Calculations on Co₃Ni₄Ir₂ (C2/m) with r2SCAN yield a states at the Fermi level per eV per atom of its element (Co 3d) of 0.86, a states at the Fermi level per eV per atom of its element (Ni 3d) of 0.63 and a states at the Fermi level per eV per atom of its element (Ir 5d) of 0.56. With r2SCAN, we obtain for Y₂Ni₄CuGe₃ (P4̄m2) a states at the Fermi level per eV per atom of its element (Y 4d) of 0.71, a states at the Fermi level per eV per atom of its element (Ni 3d) of 0.68, a states at the Fermi level per eV per atom of its element (Cu 3d) of 0.19, a states at the Fermi level per eV per atom of its element (Ge 4s) of 0.038 and a states at the Fermi level per eV per atom of its element (Ge 4p) of 0.46. With r2SCAN, we obtain for NiPtCuGa (Pmmm) a states at the Fermi level per eV per atom of its element (Ni 3d) of 0.48, a states at the Fermi level per eV per atom of its element (Pt 5d) of 0.19, a states at the Fermi level per eV per atom of its element (Cu 3d) of 0.081, a states at the Fermi level per eV per atom of its element (Ga 4s) of 0.086 and a states at the Fermi level per eV per atom of its element (Ga 4p) of 0.17. With r2SCAN, we obtain for LaMgPd₄ (F4̄3m) a states at the Fermi level per eV per atom of its element (La 5d) of 0.34, a states at the Fermi level per eV per atom of its element (La 4f) of 0.041 and a states at the Fermi level per eV per atom of its element (Pd 4d) of 0.45. With r2SCAN, we obtain for BaAu2ZnAl (I-4m2) a states at the Fermi level per eV per atom of its element (Ba 5d) of 0.56, a states at the Fermi level per eV per atom of its element (Au 5d) of 0.083, a states at the Fermi level per eV per atom of its element (Zn 3d) of 0.006 and a states at the Fermi level per eV per atom of its element (Al 3p) of 0.87. With r2SCAN+U+rVV10, we obtain for Co₃TeO₈ (R3̄m) a states at the Fermi level per eV per atom of its element (Co 3d) of 0.072, a states at the Fermi level per eV per atom of its element (Te 5s) of 0.00, a states at the Fermi level per eV per atom of its element (Te 5p) of 0.00 and a states at the Fermi level per eV per atom of its element (O 2p) of 0.030. With r2SCAN, we obtain for Ba₂GaSn₃ (Cm) a states at the Fermi level per eV per atom of its element (Ba 5d) of 0.48, a states at the Fermi level per eV per atom of its element (Ga 4s) of 0.065, a states at the Fermi level per eV per atom of its element (Ga 4p) of 0.40, a states at the Fermi level per eV per atom of its element (Sn 5s) of 0.023 and a states at the Fermi level per eV per atom of its element (Sn 5p) of 0.32. Calculations on YMgIn (P6̄2m) with r2SCAN yield a states at the Fermi level per eV per atom of its element (Y 4d) of 0.26, a states at the Fermi level per eV per atom of its element (In 5s) of 0.001 and a states at the Fermi level per eV per atom of its element (In 5p) of 0.081. With r2SCAN+rVV10, we obtain for Ba₃RhBi (Pm3̄m) a states at the Fermi level per eV per atom of its element (Ba 5d) of 0.18, a states at the Fermi level per eV per atom of its element (Rh 4d) of 0.12, a states at the Fermi level per eV per atom of its element (Bi 6s) of 0.001 and a states at the Fermi level per eV per atom of its element (Bi 6p) of 0.050. With r2SCAN, we obtain for Ba₂CaPd₉ (R3̄m) a states at the Fermi level per eV per atom of its element (Ba 5d) of 0.14, a states at the Fermi level per eV per atom of its element (Ca 3d) of 0.11 and a states at the Fermi level per eV per atom of its element (Pd 4d) of 0.97. Calculations on PaRuGa₂ (P2₁/m) with r2SCAN yield a states at the Fermi level per eV per atom of its element (Pa 6d) of 0.52, a states at the Fermi level per eV per atom of its element (Pa 5f) of 1.14, a states at the Fermi level per eV per atom of its element (Ru 4d) of 0.31, a states at the Fermi level per eV per atom of its element (Ga 4s) of 0.071 and a states at the Fermi level per eV per atom of its element (Ga 4p) of 0.22. With r2SCAN, we obtain for VZn (P2₁/m) a states at the Fermi level per eV per atom of its element (V 3d) of 0.85 and a states at the Fermi level per eV per atom of its element (Zn 3d) of 0.012. Calculations on YbSb₂S₄ (Pnma) with r2SCAN yield a states at the Fermi level per eV per atom of its element (Yb 5d) of 0.093, a states at the Fermi level per eV per atom of its element (Yb 4f) of 3.77, a states at the Fermi level per eV per atom of its element (Sb 5s) of 0.012, a states at the Fermi level per eV per atom of its element (Sb 5p) of 0.23 and a states at the Fermi level per eV per atom of its element (S 3p) of 0.16. Calculations on Sc₃PtZn (Cmcm) with r2SCAN yield a states at the Fermi level per eV per atom of its element (Sc 3d) of 0.68, a states at the Fermi level per eV per atom of its element (Pt 5d) of 0.18 and a states at the Fermi level per eV per atom of its element (Zn 3d) of 0.013. With r2SCAN, we obtain for La₂Ag₃Zn₄In (P4̄m2) a states at the Fermi level per eV per atom of its element (La 5d) of 1.54, a states at the Fermi level per eV per atom of its element (La 4f) of 0.15, a states at the Fermi level per eV per atom of its element (Ag 4d) of 0.060, a states at the Fermi level per eV per atom of its element (Zn 3d) of 0.009, a states at the Fermi level per eV per atom of its element (In 5s) of 0.039 and a states at the Fermi level per eV per atom of its element (In 5p) of 0.71. Calculations on Cu₇Ag₃ (P4/mmm) with r2SCAN yield a states at the Fermi level per eV per atom of its element (Cu 3d) of 0.096 and a states at the Fermi level per eV per atom of its element (Ag 4d) of 0.043. Calculations on TiMo₂Se₄S₂ (P3m1) with r2SCAN+rVV10 yield a states at the Fermi level per eV per atom of its element (Ti 3d) of 1.15, a states at the Fermi level per eV per atom of its element (Mo 4d) of 0.068, a states at the Fermi level per eV per atom of its element (Se 4p) of 0.019 and a states at the Fermi level per eV per atom of its element (S 3p) of 0.10. Calculations on Sc₂Pt₉In (P4/mmm) with r2SCAN yield a states at the Fermi level per eV per atom of its element (Sc 3d) of 0.21, a states at the Fermi level per eV per atom of its element (Pt 5d) of 0.81, a states at the Fermi level per eV per atom of its element (In 5s) of 0.11 and a states at the Fermi level per eV per atom of its element (In 5p) of 0.11. Calculations on SrIn₇ (Fm3̄m) with r2SCAN yield a states at the Fermi level per eV per atom of its element (Sr 4d) of 0.50, a states at the Fermi level per eV per atom of its element (In 5s) of 0.14 and a states at the Fermi level per eV per atom of its element (In 5p) of 0.38. Calculations on La5AsS5 (C2/m) with r2SCAN+rVV10 yield a states at the Fermi level per eV per atom of its element (La 5d) of 0.56, a states at the Fermi level per eV per atom of its element (La 4f) of 0.083, a states at the Fermi level per eV per atom of its element (As 4s) of 0.001, a states at the Fermi level per eV per atom of its element (As 4p) of 0.061 and a states at the Fermi level per eV per atom of its element (S 3p) of 0.039. Calculations on MnAgAuGa (P4̄m2) with r2SCAN yield a states at the Fermi level per eV per atom of its element (Mn 3d) of 0.28, a states at the Fermi level per eV per atom of its element (Ag 4d) of 0.036, a states at the Fermi level per eV per atom of its element (Au 5d) of 0.061, a states at the Fermi level per eV per atom of its element (Ga 4s) of 0.055 and a states at the Fermi level per eV per atom of its element (Ga 4p) of 0.34. With r2SCAN, we obtain for MgZrIrPt (F4̄3m) a states at the Fermi level per eV per atom of its element (Zr 4d) of 0.48, a states at the Fermi level per eV per atom of its element (Ir 5d) of 0.50 and a states at the Fermi level per eV per atom of its element (Pt 5d) of 0.37. With r2SCAN, we obtain for Cu₅Ge (R32) a states at the Fermi level per eV per atom of its element (Cu 3d) of 0.098, a states at the Fermi level per eV per atom of its element (Ge 4s) of 0.093 and a states at the Fermi level per eV per atom of its element (Ge 4p) of 0.35. With r2SCAN, we obtain for La₄CoAg (C2/c) a states at the Fermi level per eV per atom of its element (La 5d) of 0.93, a states at the Fermi level per eV per atom of its element (La 4f) of 0.091, a states at the Fermi level per eV per atom of its element (Co 3d) of 0.48 and a states at the Fermi level per eV per atom of its element (Ag 4d) of 0.048. With r2SCAN, we obtain for Zr₃Co₄Ga₂ (C2/m) a states at the Fermi level per eV per atom of its element (Zr 4d) of 0.68, a states at the Fermi level per eV per atom of its element (Co 3d) of 0.70, a states at the Fermi level per eV per atom of its element (Ga 4s) of 0.016 and a states at the Fermi level per eV per atom of its element (Ga 4p) of 0.31. Calculations on Eu₅Sn₃S₁₂ (Pmc2₁) with r2SCAN yield a states at the Fermi level per eV per atom of its element (Eu 5d) of 0.049, a states at the Fermi level per eV per atom of its element (Eu 4f) of 3.92, a states at the Fermi level per eV per atom of its element (Sn 5s) of 0.008, a states at the Fermi level per eV per atom of its element (Sn 5p) of 0.006 and a states at the Fermi level per eV per atom of its element (S 3p) of 0.082. Calculations on monoclinic Co4Al13 (C2/m) with r2SCAN yield a states at the Fermi level per eV per atom of its element (Co 3d) of 0.50 and a states at the Fermi level per eV per atom of its element (Al 3p) of 0.18. With r2SCAN, we obtain for La₃Ru₃Al (Cmcm) a states at the Fermi level per eV per atom of its element (La 5d) of 0.45, a states at the Fermi level per eV per atom of its element (La 4f) of 0.049, a states at the Fermi level per eV per atom of its element (Ru 4d) of 0.59 and a states at the Fermi level per eV per atom of its element (Al 3p) of 0.33. Calculations on TiTa2C2 (C2/c) with r2SCAN yield a states at the Fermi level per eV per atom of its element (Ti 3d) of 0.90, a states at the Fermi level per eV per atom of its element (Ta 5d) of 0.73 and a states at the Fermi level per eV per atom of its element (C 2p) of 0.098. Calculations on Sc₈Ru₂Zn (Imm2) with r2SCAN yield a states at the Fermi level per eV per atom of its element (Sc 3d) of 0.83, a states at the Fermi level per eV per atom of its element (Ru 4d) of 0.31 and a states at the Fermi level per eV per atom of its element (Zn 3d) of 0.015. With r2SCAN, we obtain for ErRuGa3 (Pm-3m) a states at the Fermi level per eV per atom of its element (Er 5d) of 0.31, a states at the Fermi level per eV per atom of its element (Ru 4d) of 0.57, a states at the Fermi level per eV per atom of its element (Ga 4s) of 0.035 and a states at the Fermi level per eV per atom of its element (Ga 4p) of 0.17. Calculations on YPdAuZn (R3m) with r2SCAN yield a states at the Fermi level per eV per atom of its element (Y 4d) of 0.85, a states at the Fermi level per eV per atom of its element (Pd 4d) of 0.14, a states at the Fermi level per eV per atom of its element (Au 5d) of 0.059 and a states at the Fermi level per eV per atom of its element (Zn 3d) of 0.008.